Calculated properties

Formula	Symmetry	Functional	Volume [Å³ per atom]
FeAlTeO6	P-31c	r2SCAN+U	10.2
SiSe	Pnma	optB86b-vdW	21.5